Calculated properties

At the HSE06 level, a neutral nitrogen self-interstitial (N_{i}) in Hf5ZrN6 (R32, no. 155) (48-site supercell) shows an average DOS within approximately ±0.4 eV of the Fermi level of 0.189 states/eV per atom.
According to r2SCAN, a (110) slab of TaRuO4 (I41md, no. 109) (7.2 Å thick film) has a surface formation energy of 1.55 J/m2.